{"formula": "the gas-phase insertion ZnCl2 + SiF2 → Zn(SiClF2)Cl", "xc": "ωB97X-D3(BJ)", "Hirshfeld charge on the Zn in the product [e]": 0.45, "Hirshfeld charge on the Si in the product [e]": 0.34}
{"formula": "the gas-phase insertion ZnCl2 + SiH2 → Zn(SiH2Cl)Cl", "xc": "ωB97X-D3(BJ)", "Hirshfeld charge on the Zn in the product [e]": 0.43, "Hirshfeld charge on the Si in the product [e]": 0.17}